Crystal	Symmetry	System	Theory	Density of states within about 0.4 eV of the Fermi level [states/eV per atom]
AlB2-type YSi$_2$	-	magnesium atom occupying an yttrium lattice site, substitution level 1/8	LDA	0.514
Ta-Au compound TaAu$_5$	Amm2	hafnium atom occupying a tantalum lattice site, substitution level 1/6	WC	0.497
PdCu$_2$Se$_4$ (palladium copper selenide)	Imma	neutral antisite copper on the selenium sublattice (next to 2 Cu and 2 Pd), simulation box of 28 atoms	r²SCAN	0.589
Ti$_4$TaV$_3$Si$_8$ (titanium tantalum vanadium silicide)	Pmm2	neutral titanium vacancy defect (site 3 of 4), simulation box of 32 atoms	r2SCAN+SOC	0.595